single-layer PtTe2 supported on Pd (111) / r2SCAN+rVV10 / unrelaxed work of separation W_sep 1.92 J/m2 / height of the monolayer above the substrate surface 2.29 Å / work function Φ of the contact 5.36 eV / vacuum level with the sheet relative to that without it -0.612 eV
single-layer TiS3 supported on NiAl (110) / r2SCAN+rVV10 / unrelaxed work of separation W_sep 0.833 J/m2 / height of the monolayer above the substrate surface 2.51 Å / work function Φ of the contact 4.88 eV / vacuum level with the sheet relative to that without it -0.00924 eV
single-layer PbI2 supported on TaSe2 / r2SCAN+rVV10 / unrelaxed work of separation W_sep 0.205 J/m2 / height of the monolayer above the substrate surface 3.53 Å / work function Φ of the contact 5.61 eV / vacuum level with the sheet relative to that without it -0.139 eV
single-layer MoTe2 supported on Bi (01-12) / r2SCAN+rVV10 / unrelaxed work of separation W_sep 0.356 J/m2 / height of the monolayer above the substrate surface 3.72 Å / work function Φ of the contact 4.15 eV / vacuum level with the sheet relative to that without it 0.0379 eV
monolayer WS2 on Y(0001) / r2SCAN+rVV10 / unrelaxed work of separation W_sep 1.59 J/m2 / height of the monolayer above the substrate surface 2.36 Å / work function Φ of the contact 3.34 eV / vacuum level with the sheet relative to that without it 1.03 eV
single-layer α-In2Se3 (tetrahedral In down) supported on ZrTe2 / r2SCAN+rVV10 / unrelaxed work of separation W_sep 0.274 J/m2 / height of the monolayer above the substrate surface 3.25 Å / work function Φ of the contact 5.04 eV / vacuum level with the sheet relative to that without it 1.33 eV
single-layer TiS3 supported on TaSe2 / r2SCAN+rVV10 / unrelaxed work of separation W_sep 0.299 J/m2 / height of the monolayer above the substrate surface 3.37 Å / work function Φ of the contact 5.60 eV / vacuum level with the sheet relative to that without it -0.0836 eV
monolayer GaSe on Ir(100) / r2SCAN+rVV10 / unrelaxed work of separation W_sep 1.19 J/m2 / height of the monolayer above the substrate surface 2.33 Å / work function Φ of the contact 5.74 eV / vacuum level with the sheet relative to that without it -1.35 eV
single-layer MoSe2 supported on Ti (11-20) / r2SCAN+rVV10 (remark: the sheet didn't stay whole) / unrelaxed work of separation W_sep 3.62 J/m2 / height of the monolayer above the substrate surface 1.96 Å / work function Φ of the contact 3.29 eV / vacuum level with the sheet relative to that without it 1.42 eV
single-layer MoTe2 supported on Pt (100) / r2SCAN+rVV10 / unrelaxed work of separation W_sep 1.69 J/m2 / height of the monolayer above the substrate surface 2.38 Å / work function Φ of the contact 5.81 eV / vacuum level with the sheet relative to that without it -1.39 eV
single-layer MoS2 supported on TiC (100) / r2SCAN+rVV10 / unrelaxed work of separation W_sep 0.450 J/m2 / height of the monolayer above the substrate surface 3.12 Å / work function Φ of the contact 4.66 eV / vacuum level with the sheet relative to that without it 0.0795 eV
single-layer PtTe2 supported on Rh (111) / r2SCAN+rVV10 (remark: the sheet didn't stay whole) / unrelaxed work of separation W_sep 2.04 J/m2 / height of the monolayer above the substrate surface 2.34 Å / work function Φ of the contact 5.28 eV / vacuum level with the sheet relative to that without it -0.501 eV
monolayer SnS2 on Ru(11-20) / r2SCAN+rVV10 (remark: the sheet didn't stay whole) / unrelaxed work of separation W_sep 7.06 J/m2 / height of the monolayer above the substrate surface 1.24 Å / work function Φ of the contact 4.44 eV / vacuum level with the sheet relative to that without it 1.21 eV
monolayer BiOI on Rh(100) / r2SCAN+rVV10 / unrelaxed work of separation W_sep 1.03 J/m2 / height of the monolayer above the substrate surface 2.38 Å / work function Φ of the contact 5.21 eV / vacuum level with the sheet relative to that without it -0.828 eV
single-layer MoSe2 supported on Co (0001) / r2SCAN+rVV10 / unrelaxed work of separation W_sep 1.18 J/m2 / height of the monolayer above the substrate surface 2.37 Å / work function Φ of the contact 5.00 eV / vacuum level with the sheet relative to that without it -0.545 eV
single-layer PtTe2 supported on Co (0001) / r2SCAN+rVV10 / unrelaxed work of separation W_sep 1.50 J/m2 / height of the monolayer above the substrate surface 2.40 Å / work function Φ of the contact 5.24 eV / vacuum level with the sheet relative to that without it -0.565 eV